Computed values

When holes in InGaAlSb3 (Imm2) is calculated with r2SCAN+SOC (remark: The undoped crystal's own electrons and holes change the coefficient by 10 μV/K or more up to 10¹⁸ per cm³ at 600 K and up to 10¹⁹ at 900 K, and the second set's often at heavier doping and lower temperature too. Those values, of which some even have their sign reversed, hang on the gap, and on giving electrons and holes the same relaxation time. r2SCAN usually makes a gap too narrow. HSE06 gives these bands a gap of 0.72 eV), the Seebeck coefficient α for a doping density of 1e+18/cm³ at 300 K is 363 uV/K, the Seebeck coefficient α for a doping density of 1e+19/cm³ at 300 K is 200 uV/K and the Seebeck coefficient α for a doping density of 1e+20/cm³ at 300 K is 77 uV/K. When valence-band holes in tetragonal Zn₂SnS₄ (I-42m) is calculated with HSE06+SOC, the Seebeck coefficient α for a doping density of 1e+18/cm³ at 300 K is 594 uV/K, the Seebeck coefficient α for a doping density of 1e+19/cm³ at 300 K is 399 uV/K, the Seebeck coefficient α for a doping density of 1e+20/cm³ at 300 K is 218 uV/K and the Seebeck coefficient α for a doping density of 1e+21/cm³ at 300 K is 83 uV/K. We ran r2SCAN+SOC on valence-band holes in orthorhombic Na₃MoO₃N (Pmn2₁) (remark: The holes are so heavy that they may hop rather than move in bands, which the calculation assumes) and found that its Seebeck coefficient α for a doping density of 1e+18/cm³ at 300 K is 824 uV/K, its Seebeck coefficient α for a doping density of 1e+19/cm³ at 300 K is 625 uV/K, its Seebeck coefficient α for a doping density of 1e+20/cm³ at 300 K is 428 uV/K and its Seebeck coefficient α for a doping density of 1e+21/cm³ at 300 K is 236 uV/K. When electrons as charge carriers in orthorhombic Sr₂SnSeS₃ (Ama2) is calculated with r2SCAN+SOC, the Seebeck coefficient α for a doping density of 1e+18/cm³ at 300 K is -401 uV/K, the Seebeck coefficient α for a doping density of 1e+19/cm³ at 300 K is -212 uV/K, the Seebeck coefficient α for a doping density of 1e+20/cm³ at 300 K is -84 uV/K and the Seebeck coefficient α for a doping density of 1e+21/cm³ at 300 K is -56 uV/K. When electrons in RuSbS (P21/c) is calculated with r2SCAN+SOC (remark: The undoped crystal's own electrons and holes change the coefficient by 10 μV/K or more up to 10¹⁹ per cm³ at 900 K, and the second set's often at heavier doping and lower temperature too. Those values hang on the gap, and on giving electrons and holes the same relaxation time. r2SCAN usually makes a gap too narrow. HSE06 gives these bands a gap of 1.49 eV), the Seebeck coefficient α for a doping density of 1e+18/cm³ at 300 K is -594 uV/K, the Seebeck coefficient α for a doping density of 1e+19/cm³ at 300 K is -398 uV/K, the Seebeck coefficient α for a doping density of 1e+20/cm³ at 300 K is -218 uV/K and the Seebeck coefficient α for a doping density of 1e+21/cm³ at 300 K is -119 uV/K. We ran HSE06+SOC on electrons as charge carriers in α-Na₂UO₄ (remark: The electrons are so heavy that they may hop rather than move in bands, which the calculation assumes) and found that its Seebeck coefficient α for a doping density of 1e+18/cm³ at 300 K is -829 uV/K, its Seebeck coefficient α for a doping density of 1e+19/cm³ at 300 K is -630 uV/K, its Seebeck coefficient α for a doping density of 1e+20/cm³ at 300 K is -432 uV/K and its Seebeck coefficient α for a doping density of 1e+21/cm³ at 300 K is -232 uV/K. When electrons as charge carriers in tetragonal Ca₂GeB₂O₇ (P-42₁m) is calculated with r2SCAN+SOC, the Seebeck coefficient α for a doping density of 1e+18/cm³ at 300 K is -429 uV/K, the Seebeck coefficient α for a doping density of 1e+19/cm³ at 300 K is -236 uV/K, the Seebeck coefficient α for a doping density of 1e+20/cm³ at 300 K is -83 uV/K and the Seebeck coefficient α for a doping density of 1e+21/cm³ at 300 K is -23 uV/K. We ran r2SCAN+SOC on electrons as charge carriers in monoclinic SiSe₂ (P2₁/c) and found that its Seebeck coefficient α for a doping density of 1e+18/cm³ at 300 K is -588 uV/K, its Seebeck coefficient α for a doping density of 1e+19/cm³ at 300 K is -391 uV/K, its Seebeck coefficient α for a doping density of 1e+20/cm³ at 300 K is -206 uV/K and its Seebeck coefficient α for a doping density of 1e+21/cm³ at 300 K is -48 uV/K.